1. Pb2TiSnO6 [Amm2]: DFT (r2SCAN) mean electron effective mass 1.14 m_e
2. Al5C3N [P63/mmc], +1% uniaxial strain along [0001]: MS2 mean electron effective mass 0.35 m_e
3. orthorhombic MgCdSn₂O₆ [#31], (001) biaxial strain, ε = -1.5%: DFT (PBEsol) mean electron effective mass 0.22 m_e
4. tetragonal BaPbSn₂O₆ [#123]: DFT (PBEsol) mean electron effective mass 0.22 m_e
5. rhombohedral LaScO₃ (lanthanum scandate) [#167], 3 GPa: DFT (PBEsol) mean electron effective mass 1.05 m_e
6. tetragonal MgPbO₂ [#99]: revPBE+D3(BJ) mean electron effective mass 0.56 m_e
7. trigonal Mo₄SSe₇ [#156]: PBE+D3(BJ) mean electron effective mass 0.59 m_e
8. ScAlN2 [P4/mmm], -1.5% biaxial strain in the (100) plane: DFT (PBE) mean electron effective mass 0.23 m_e
9. monoclinic CdSn₃O₄ [#8]: vdW-DF-cx (remark: doubtful: it relaxed to a cell whose proportions differ from the given one's by over 8%) mean electron effective mass 0.34 m_e
10. cubic BaCaYTaO₆ [#216]: DFT (PBEsol) mean electron effective mass 0.59 m_e
11. CdSiCS [P3m1]: DFT (r2SCAN) mean electron effective mass 0.31 m_e
12. tetragonal LuNbO₄ (lutetium niobate) [#115]: revTPSS (remark: doubtful) mean electron effective mass 0.60 m_e
13. monoclinic Cd₂ZnTe₃ [#8], uniaxial strain ∥ [001]: +1%, transverse dimensions constant: BLYP+D3 mean electron effective mass 0.05 m_e
14. InGa7P5As3 [Cm]: vdW-DF-C09 mean electron effective mass 0.06 m_e
15. Hg3SO6 [P3121], +2.4% biaxial strain in the (0001) plane, other dimensions held: rev-vdW-DF2 (remark: doubtful: the gap is so narrow that the bands may be inverted) mean electron effective mass 0.34 m_e
16. tetragonal zirconium dioxide: PBEsol+U mean electron effective mass 0.76 m_e
17. rhombohedral AlInN₂ [#166]: WC (remark: doubtful) mean electron effective mass 0.19 m_e
18. monoclinic Ga₃Al₂BN₆ [#8]: DFT (PBEsol) mean electron effective mass 0.28 m_e
19. orthorhombic B₄N₃P [#25]: PBE+D4 mean electron effective mass 0.32 m_e
20. rhombohedral InAl₃As₄ [#160], (0001) biaxial strain, ε = +1.6%: DFT (PBE) mean electron effective mass 0.06 m_e
21. orthorhombic Ge₃Si₁₁ [#44]: GFN1-xTB (tight binding) (remark: doubtful) mean electron effective mass 0.49 m_e
22. monoclinic Ta₃NbO₁₀ [#6], +3.6% biaxial (001) strain at constant perpendicular cell length: DFT (r2SCAN) mean electron effective mass 1.28 m_e
23. tetragonal SrMgTi₂O₆ [#99]: DFT (PBE) (remark: doubtful) mean electron effective mass 0.73 m_e
24. orthorhombic SnBr₂ (tin(II) bromide) [#62], (001) biaxial strain, ε = -1.2%: rev-vdW-DF2 mean electron effective mass 0.53 m_e
25. monoclinic YInB₂N₄ [#10]: WC mean electron effective mass 0.42 m_e
26. cubic AlSb (aluminum antimonide) [#216], (110) biaxial strain, ε = -1.5%: DFT (PBE) (remark: doubtful) mean electron effective mass 0.38 m_e; vs lab value: unstrained AlSb (F-43m): electron mass 0.39 m_e (300 K)
27. orthorhombic BaPbZr₂O₆ [#38], 12 GPa: DFT (PBE) mean electron effective mass 0.59 m_e
28. orthorhombic HfZrTi₂O₈ [#47], (001) biaxial strain, ε = -1%: DFT (PBE) (remark: doubtful) mean electron effective mass 1.02 m_e
29. KBiTi2O6 [Pmm2]: DFT (PBEsol) mean electron effective mass 1.19 m_e
30. GeCrTe₃, sheet, under an in-plane biaxial strain of +3.6%: DFT (PBE) mean electron effective mass 0.61 m_e
31. tetragonal Ba₂ZrTiO₆ [#123]: DFT (PBEsol) mean electron effective mass 0.60 m_e
32. Bi₂ScSbSe₂Te₄, sheet, under an in-plane biaxial strain of +1.5%: DFT (PBE) mean electron effective mass 0.19 m_e